Computed values

| Formula | Symmetry | Case | Functional | Remark | Result |
|---|---|---|---|---|---|
| MoN | Pnma | interstitial Al | optB86b-vdW on r2SCAN geometries | not checked against measurements; the perfect host can distort, which makes this less sure | solution energy (against bulk Al) 6.25 eV |
| hydrogenated amorphous silicon carbonitride (a-SiCN:H, 21 at.% H, Si₄₆N₃₂C₂₆H₂₈ cell) | - | one H2 molecule, energetically preferred site in one glass model, centered 2.42 Å from the nearest atom of the unperturbed network, closest approach H–H at 2.38 Å | r2SCAN on r2SCAN+rVV10 geometries | not checked against measurements; the glass is a bond-switching model; for the intact gas, which may also react with the glass | solution energy (from the free gas, negative if bound) -0.05 eV |
| an extra Ru atom in amorphous La2Si2O7 | - | charge +2, Fermi level at mid-gap, mean over cells' lowest sites | DD-PBE0 on r2SCAN geometries | not checked against measurements; a learned potential made the glass | solution energy (against a free Ru atom) -3.21 eV |
| TiAlN₂ | I4₁/amd | interstitial manganese, alloy with ordered site occupancies | PBEsol on r2SCAN geometries | not checked against measurements | solution energy (against bulk Mn) 7.34 eV |
| Sb interstitial in a-W₂N | - | relaxed from the largest voids, site-averaged | RPBE on r2SCAN geometries | not checked against measurements; a learned potential made the glass; the glass settled further at some sites | solution energy (against bulk Sb) 0.80 eV |
| indium interstitial in amorphous SiOCN with 11% hydrogen | - | charge state +2, E_F at midgap, averaged over the lowest-energy site of each cell | HSE06 on r2SCAN geometries | not checked against measurements; the glass is a bond-switching model; charge or spin leaves the guest in some cells | solution energy (against a free In atom) 1.25 eV |
| nickel monoaluminide | Pm3̄m | lithium replacing nickel | DFT-r2SCAN | not checked against measurements | solution energy (against bulk Li and bulk Ni) 0.94 eV |
| vanadium nitride | P6̄m2 | interstitial ruthenium | DFT-r2SCAN | not checked against measurements; it pushes an atom of V off its site | solution energy (against bulk Ru) 12.20 eV |
| tungsten | Im3̄m | substitutional aluminum | optB86b-vdW on r2SCAN geometries | not checked against measurements | solution energy (against bulk Al) 0.02 eV |
| borosilicate glass (4 B : 15 Si) with a single Ga interstitial | - | charge state +2, E_F at midgap, averaged over the lowest-energy site of each cell | DD-PBE0 on r2SCAN geometries | not checked against measurements; the glass is a bond-switching model | solution energy (against a free Ga atom) 0.54 eV |
| zirconium nitride | Fm3̄m | manganese replacing zirconium, rich limits from the elemental reference phases or the onset of spontaneous vacancy formation, neglecting secondary compound phases | optB86b-vdW on r2SCAN geometries | not checked against measurements | solution energy (Zr-rich, Mn from bulk Mn) 3.03 eV; solution energy (N-rich, Mn from bulk Mn) 0.21 eV |
| Pd interstitial in a-WN | - | relaxed from the largest voids, site-averaged | RPBE on r2SCAN geometries | not checked against measurements; a learned potential made the glass; the glass settled further at some sites | solution energy (against bulk Pd) 1.02 eV |
| densified amorphous SiO2 | - | one HF molecule, at one cell's lowest site, centred 2.53 Å from the nearest atom of the undisturbed glass, closest contact H to O 1.63 Å | rev-vdW-DF2 on r2SCAN+rVV10 geometries | not checked against measurements; the glass is a bond-switching model | solution energy (from the free gas, negative if bound) -0.32 eV |
| purple plague | Fm3̄m | N bound to the Al vacancy, N with 4 Al neighbors, one Au vacates its site to form the antisite Au_Al, incl. vacancy formation, μ_N from N₂(g), μ_Al from pure Al | PBEsol on rescaled r2SCAN geometries | not checked against measurements | solution energy (without zero-point energy) 1.75 eV; solution energy (with zero-point energy from r2SCAN) 1.76 eV |
| interstitial Pb atom in porous organosilicate glass (SiCOH) with two methyls per three Si atoms | - | charge state +1, E_F at midgap, averaged over the lowest-energy site of each cell | r2SCAN+rVV10 on r2SCAN geometries | not checked against measurements; the glass is a bond-switching model | solution energy (against bulk Pb) 1.94 eV; solution energy (against a free Pb atom) -1.16 eV |
| Cu interstitial in a-Ta₃₉Al₁₄N₄₇ | - | relaxed from the largest voids, site-averaged | PBEsol on r2SCAN geometries | not checked against measurements; a learned potential made the glass | solution energy (against bulk Cu) 1.24 eV |
| Si₃₆O₇₅H₆ model of amorphous SiO₂ with a 1:6 OH-to-Si ratio | - | one Ne atom, most stable site in a single supercell, center 3.15 Å from the nearest unperturbed host atom, shortest guest–host distance d(Ne–O) = 3.15 Å | rev-vdW-DF2 on r2SCAN+rVV10 geometries | not checked against measurements; the glass is a bond-switching model | solution energy (from the free gas, negative if bound) -0.11 eV |
| Si₂₇C₁₈O₄₅H₅₄ model of organosilicate glass (SiCOH) with a methyl-to-silicon ratio of 2:3 | - | one H2O molecule, most stable site in a single supercell, center 2.23 Å from the nearest unperturbed host atom, shortest guest–host distance d(H–O) = 1.88 Å | rev-vdW-DF2 on r2SCAN+rVV10 geometries | not checked against measurements; the glass is a bond-switching model | solution energy (from the free gas, negative if bound) -0.43 eV |
| TaSi2 | P6222 | interstitial Au | PBEsol on r2SCAN geometries | not checked against measurements | solution energy (against bulk Au) 4.64 eV |
| titanium disilicide | Fddd | interstitial sulfur, most stable configuration, S on the site of a displaced Si atom, 5 Ti and 4 Si neighboring S, host Si left off lattice positions, relative to S₂ gas | PBEsol on rescaled r2SCAN geometries | not checked against measurements | solution energy (without zero-point energy) 1.49 eV; solution energy (with zero-point energy from r2SCAN) 1.51 eV |
| hafnium carbide | Fm3̄m | copper replacing hafnium | PBEsol on r2SCAN geometries | not checked against measurements | solution energy (against bulk Cu and bulk Hf) 7.20 eV |
| organosilicate glass (SiCOH) with CH3/Si = 1/3 (Si₃₀C₁₀O₅₅H₃₀ model) | - | one H2 molecule, most stable site in a single supercell, center 2.97 Å from the nearest unperturbed host atom, shortest guest–host distance d(H–O) = 2.78 Å | r2SCAN+rVV10 | not checked against measurements; the glass is a bond-switching model | solution energy (from the free gas, negative if bound) -0.11 eV; zero-point correction to the solution energy 0.05 eV |
| rhodium | Fm3̄m | substitutional silicon | DFT-r2SCAN | not checked against measurements | solution energy (against bulk Si) -1.44 eV |
| borosilicate glass (4 B : 15 Si) with a single In interstitial | - | charge state +3, E_F at midgap, averaged over the lowest-energy site of each cell | DFT-r2SCAN | not checked against measurements; the glass is a bond-switching model | solution energy (against bulk In) 7.43 eV; solution energy (against a free In atom) 5.04 eV |
| TiB2 | P6/mmm | interstitial O, most stable site, O next to 1 B, O taken from H2O with release of H2 | r2SCAN+rVV10 on rescaled r2SCAN geometries | not checked against measurements | solution energy (without zero-point energy) 4.82 eV; solution energy (with zero-point energy from r2SCAN) 4.65 eV |
| an extra Al atom in hydrogenated amorphous silicon, with 10% H | - | charge +1, Fermi level at mid-gap, mean over cells' lowest sites | HSE06 on r2SCAN geometries | not checked against measurements; a learned potential made the glass; the glass settled further in some cells | solution energy (against a free Al atom) -3.45 eV |
| molybdenum disilicide | I4/mmm | aluminum replacing silicon | RPBE on r2SCAN geometries | not checked against measurements; may not be converged with the cell's size | solution energy (against bulk Al and bulk Si) 0.04 eV |
| InGaZnO₄ glass | - | one H2 molecule, most stable site in a single supercell, center 2.01 Å from the nearest unperturbed host atom, shortest guest–host distance d(H–Zn) = 2.00 Å | r2SCAN+rVV10 | not checked against measurements; a learned potential made the glass; for the intact gas, which may also react with the glass | solution energy (from the free gas, negative if bound) 0.01 eV; zero-point correction to the solution energy 0.13 eV |
| Cu | Fm-3m | interstitial N, most stable site, N next to 6 Cu, N taken from N2 gas | PBEsol on rescaled r2SCAN geometries | the same calculation in r2SCAN missed its lab check on heats of solution | solution energy (without zero-point energy) 1.88 eV; solution energy (with zero-point energy from r2SCAN) 1.90 eV |
| Nb2N | P-31m | Ag on N's site, the lowest of the inequivalent sites | DFT-r2SCAN | not checked against measurements | solution energy (against bulk Ag and N2) 8.88 eV |
| organosilicate glass (SiCOH) with one methyl group to each Si (modelled as Si22C22O33H66) | - | one HF molecule, at one cell's lowest site, centred 2.32 Å from the nearest atom of the undisturbed glass, closest contacts H to O 1.62 Å and F to H 2.47 Å | r2SCAN on r2SCAN+rVV10 geometries | not checked against measurements; the glass is a bond-switching model | solution energy (from the free gas, negative if bound) -0.45 eV |
| amorphous sp²-BN | - | one Ne atom, most stable site in a single supercell, center 3.02 Å from the nearest unperturbed host atom, shortest guest–host distance d(Ne–B) = 3.03 Å | r2SCAN on r2SCAN+rVV10 geometries | not checked against measurements; the glass is a bond-switching model | solution energy (from the free gas, negative if bound) -0.07 eV |